Simulation summary

orthorhombic TiIr<sub>2</sub>O<sub>6</sub> [Pbcn] was studied in r2SCAN, where its largest atom-resolved magnetic moment equals 0.23 Bohr magnetons, its saturation magnetisation μ_0M_s equals 0.00 T and its ferromagnetic stabilization energy relative to the lowest competing magnetic order equals -4 meV per magnetic atom.
Within r2SCAN, Y4B3 [Cmcm] (remark: the magnetic order is undecided) is found to have a largest atom-resolved magnetic moment of 0.08 Bohr magnetons, a saturation magnetisation μ_0M_s of 0.02 T and an absolute DOS spin polarization at E<sub>F</sub> of 5 %.